Computed values

rhombohedral ZnInGaO4 (R3m), Sn incorporated on the Ga sublattice, ordered approximant, net defect charge +1 e, 1×10²⁶ defects/m³, e-ph scattering omitted | r²SCAN + T-matrix and Boltzmann transport (remark: this method missed its lab check on dopants that give free carriers; the defect's scattering is probably a little low; the real, disordered material conducts heat much less well) | mean defect scattering rate of 1.5 THz phonons 0.76 ns⁻¹